Simulation summary

| crystal | space group | method | remark | enthalpy of formation [eV per atom] |
|---|---|---|---|---|
| monoclinic RuPdSi2 | P21 | SCAN | doubtful: it includes the strain energy of another functional's geometry | -0.62 |
| Pt6SnGeSi | P-6 | PBE | - | -0.42 |
| monoclinic Al2PSb | Cm | PET-OMat-S (machine-learned potential) | - | 0.00 |
| tetragonal Mg5Ge3H | I4/mcm | r2SCAN | doubtful: it includes the strain energy of another functional's geometry | -0.22 |
| orthorhombic SrAl2ZrO6 | Imm2 | MACE-MPA-0 (machine-learned potential) | - | -3.17 |
| trigonal Hg2SeTe | P3m1 | PET-MAD-S 1.6 (machine-learned potential) | - | -0.22 |
| triclinic YGeVO5 | P-1 | PBE+U | - | -2.88 |
| orthorhombic WV2ReS8 | Pmm2 | r2SCAN+rVV10 | doubtful: it includes the strain energy of another functional's geometry | -0.99 |